## hydroxylated α-cristobalite SiO2(101) (single silanols, 4.9 OH/nm²), reaction Si-O-H* + SiH(NMe2)3 → Si-O-SiH(NMe2)2* + HNMe2 (next cycle's ligand exchange; following O-H* + SiCl4 → O-SiCl3* + HCl and then O-SiCl3* + H2O → O-SiCl2(OH)* + HCl and then O-SiCl2(OH)* + H2O → O-SiCl(OH)2* + HCl and then O-SiCl(OH)2* + H2O → O-Si(OH)3* + HCl; the grafted Si is bonded to one O of the surface), 1.63 nm² surface cell
HSE06-D3(BJ)//r2SCAN+rVV10 results
remark: r2SCAN+rVV10 missed its lab check on barriers
activation barrier (from the adsorbed state): 0.75 eV
transition-state energy (relative to the separated reactants): -0.41 eV
reverse barrier (from the adsorbed products): 0.89 eV
overall barrier (largest rise from any state to a later one, desorption included): 0.75 eV